DFT results

ordered CdS0.5Se0.5 [#156], +0.5% uniaxial strain parallel to [0001]; DFT-LDA; lowest zone-centre optic mode frequency (negative when imaginary) 39.16 cm-1
InBC [#187]; MACE-MPA-0 (machine-learned potential) (remark: doubtful: it relaxed to a cell whose proportions differ from the given one's by over 8%); formation energy per atom 0.37 eV atom⁻¹
AlB3N4 [Imm2], at 1 GPa; r2SCAN+D3(BJ); unit-cell edge length a 2.625 Å; lattice constant b 13.07 Å; cell length c 4.681 Å; density ρ 2.388 g/cm3; mean NN distance 1.492 Å; shortest bond length from Al to its first coordination sphere 1.649 Å
W3SnSe3Te5 [#6]; PET-OMat-S (machine-learned potential) (remark: doubtful: it includes the strain energy of another functional's geometry); formation energy per atom -0.09 eV atom⁻¹